DFT results

Crystal  System  Method  Remark  Result
amorphous HfO2 with 6.7 OH per nm²  reaction HfCl4 → HfCl3* + Cl* at a full inhibitor layer of butyl(dimethylamino)dimethylsilane (bound by SiMe2(nBu)(NMe2) + H* → SiC6H15* + C2H7N; 2.5 per nm²), 1.19 nm² cell, gas at 10 Pa  transition-state theory on rev-vdW-DF2//r2SCAN+rVV10  not checked against measurements; from a constrained structure, not a true saddle; in the adsorbed product the ligand only bridges to the surface; one patch of a glass that a learned potential made; other bonds change too; the top may be a constrained point on the way into the layer; the top of the way in, as none of the reaction's own was located; with estimated vibrations  log10 of the reverse rate constant in s⁻¹ (250 °C) -9.9
amorphous SiO$_2$ with 4.1 OH per 100 Å² of surface  reaction O-H* + SiH2I2 → O-SiHI2* + H2 at a full inhibitor layer of (dimethylamino)trimethylsilane (bound by SiMe3(NMe2) + H* → SiC3H9* + C2H7N; 2.8 per nm²), less one molecule per cell,, 1.45 nm² cell  r2SCAN+rVV10  not checked against measurements; a higher saddle may lie on the way; an unconfirmed saddle; one patch of a glass that a learned potential made; the slab has a lower form  transition-state energy (relative to the separated reactants) 1.31 eV; activation barrier (from the adsorbed state) 1.83 eV; shift of the transition-state energy by the inhibitor (inhibited less uninhibited surface, each at its best site) 0.70 eV